{"formula": "In3HfMg2 (001) surface", "sg": "#123", "xc": "r²SCAN", "r2SCAN molecular adsorption energy of H2 [eV]": -0.10}
{"formula": "jeppeite (potassium hexatitanate)", "case": "(110)-oriented surface", "xc": "r²SCAN", "r2SCAN molecular adsorption energy of H2 [eV]": -0.11}
{"formula": "MgAg2GeS4 (110) surface", "sg": "#82", "xc": "r²SCAN", "r2SCAN molecular adsorption energy of H2 [eV]": -0.23}
{"formula": "AlCu2Ba2 (0001) surface", "sg": "#166", "xc": "r²SCAN", "r2SCAN molecular adsorption energy of H2 [eV]": -0.07}
{"formula": "Sc3SbTe2", "sg": "Immm", "case": "(001) surface", "xc": "r²SCAN", "r2SCAN molecular adsorption energy of H2 [eV]": -0.28}
{"formula": "Y9Sb5O5 (001) surface", "sg": "#85", "xc": "r²SCAN", "r2SCAN molecular adsorption energy of H2 [eV]": -0.17}
{"formula": "Mg6LaGe2 (112) surface", "sg": "#123", "xc": "r²SCAN", "r2SCAN molecular adsorption energy of H2 [eV]": -0.16}
{"formula": "In3RbS5 (101) surface", "sg": "#10", "xc": "r²SCAN", "r2SCAN molecular adsorption energy of H2 [eV]": -0.08}
{"formula": "AlInO3 (10-10) surface", "sg": "#194", "xc": "r²SCAN", "r2SCAN molecular adsorption energy of H2 [eV]": -0.13}
{"formula": "high-pressure clinoenstatite (MgSiO3)", "sg": "C2/c", "case": "(110) surface", "xc": "r²SCAN", "r2SCAN molecular adsorption energy of H2 [eV]": -0.17}
{"formula": "ordered In0.5Al0.5N (110) surface", "sg": "#122", "xc": "r²SCAN", "r2SCAN molecular adsorption energy of H2 [eV]": -0.14}
{"formula": "γ-indium sesquiselenide (11-20) surface", "xc": "r²SCAN", "r2SCAN molecular adsorption energy of H2 [eV]": -0.07}
{"formula": "Pt3PdNi4 (001) surface", "sg": "#99", "xc": "r²SCAN", "r2SCAN molecular adsorption energy of H2 [eV]": -0.20}
{"formula": "Cu7Ho3Si4 (112) surface", "sg": "#12", "xc": "r²SCAN", "r2SCAN molecular adsorption energy of H2 [eV]": -0.20}
{"formula": "Ho2AlSi2", "sg": "Immm", "case": "(121) surface", "xc": "r²SCAN", "r2SCAN molecular adsorption energy of H2 [eV]": -0.23}
{"formula": "HfSe2", "sg": "Fd-3m", "case": "(100) surface", "xc": "r²SCAN", "r2SCAN molecular adsorption energy of H2 [eV]": -0.19}
{"formula": "RbGe3As3 (001) surface", "sg": "#62", "xc": "r²SCAN", "r2SCAN molecular adsorption energy of H2 [eV]": -0.07}
{"formula": "calcium metaniobate (012) surface", "sg": "#14", "xc": "r²SCAN", "r2SCAN molecular adsorption energy of H2 [eV]": -0.11}
{"formula": "Cu3Y2Si (102) surface", "sg": "#25", "xc": "r²SCAN", "r2SCAN molecular adsorption energy of H2 [eV]": -0.16}
{"formula": "Cu2ZnSiSe3S", "sg": "Cm", "case": "(010) surface", "xc": "r²SCAN", "r2SCAN molecular adsorption energy of H2 [eV]": -0.08}
{"formula": "Ba2CuSn3", "sg": "Fmmm", "case": "(010) surface", "xc": "r²SCAN", "r2SCAN molecular adsorption energy of H2 [eV]": -0.16}
{"formula": "IrCrO4 (010) surface", "sg": "#65", "xc": "r²SCAN", "r2SCAN molecular adsorption energy of H2 [eV]": -0.27}
{"formula": "AlZr6O (3-2-12) surface", "sg": "#148", "xc": "r²SCAN", "r2SCAN molecular adsorption energy of H2 [eV]": -0.46}
{"formula": "Zn4Pt2Na (100) surface", "sg": "#136", "xc": "r²SCAN", "r2SCAN molecular adsorption energy of H2 [eV]": -0.07}